DFT results

According to WC, Ti2PtNiAl2 (space group P-6m2) has a density of states within about 0.2 eV of the Fermi energy of 0.796 states/eV per atom. At the rVV10 level, trigonal Hf1 O8 W2 (space group P$\bar{3}$m1) ((0001)-plane biaxial strain: +1.6%, cell clamped out of plane) (remark: doubtful: it relaxed to a cell whose proportions differ from the given one's by over 8%; without LO-TO splitting) shows a highest Γ-point phonon frequency of 989 1/cm.